At the hybrid DFT (HSE06) level, near-interface N_O in an a-HfO2/a-InGaZn4O7 stack (0.7 Å deep in the a-HfO2 layer measured from interface 2, bonded to 3 Hf) (remark: one site in one model; a metastable level; this method missed its lab check) shows a (0/-1) charge transition level above the a-InGaZn4O7 VBM of 2.10 eV, a (0/-1) charge transition level below the CBM of amorphous InGaZn4O7 of 0.37 eV, a (0/-1) charge transition level above the a-HfO2 VBM of 2.10 eV and a (0/-1) charge transition level below the CBM of amorphous HfO2 of 3.46 eV.
At the hybrid DFT (HSE06) level, N on O's site near the interface of amorphous Al2O3 on amorphous InGaZn4O7 (0.0 Å into the amorphous Al2O3 from interface 1, at a site bonded to 2 Al + 2 Zn) (remark: one site in one model; a metastable level; this method missed its lab check) shows a (0/-1) charge transition level above the a-InGaZn4O7 VBM of 1.39 eV, a (0/-1) charge transition level below the CBM of amorphous InGaZn4O7 of 1.08 eV, a (0/-1) charge transition level above the a-Al2O3 VBM of 1.25 eV and a (0/-1) charge transition level below the CBM of amorphous Al2O3 of 4.19 eV.